Sr-doped tetragonal (P42/nmc) ZrO$_2$ with Sr on 3.12% of cation sites and compensating vacancies on 1.56% of O sites, clamped to the polar phase's (111) plane at +1% biaxial strain, in its own lowest orientation, one quasi-random Zr31SrO63 cell by r²SCAN+rVV10 => effective number of nearest neighbors of Sr 7.5, average bond length of Sr 2.488 Å, effective number of nearest neighbors of Zr 6.4, average bond length of Zr 2.148 Å, effective number of nearest neighbors of O 3.3, average bond length of O 2.152 Å
Sr-substituted Pbca HfO$_2$ (antipolar orthorhombic), Sr/(all cations) = 3.12%, compensating O vacancy site fraction = 1.56%, clamped to the polar phase's (111) plane at +2% biaxial strain, in its own lowest orientation, one quasi-random Hf31SrO63 cell by r²SCAN+rVV10 => effective number of nearest neighbors of Sr 6.6, average bond length of Sr 2.485 Å, effective number of nearest neighbors of Hf 6.6, average bond length of Hf 2.142 Å, effective number of nearest neighbors of O 3.3, average bond length of O 2.142 Å